Computed values

AgScO2(0001) (R-3m)/ZnPtF6(01-12) (R-3) was studied in r2SCAN+rVV10, where its ideal work of separation (W_sep) equals 0.653 J/m2, its shortest interfacial contact distance equals 2.23 Å and its interfacial dipole equals -2.72 eV.